First-principles data

Crystal & Case & Theory & Remark & Energy barrier for polarization reversal [meV per formula unit] \\
\hline
polar Pca2₁ HfO$_2$ containing Lu on 18.8% of cation sites together with compensating O-site vacancies on 4.69% of O sites & fully relaxed, one Hf$_{26}$Lu$_6$O$_{61}$ SQS, lowest unconstrained polarization switching pathway found for 32 f.u. & r²SCAN+rVV10 & not checked against measurements; the polar phase is strongly distorted; a more distorted form of the stress-free polar phase is lower & 66.7 \\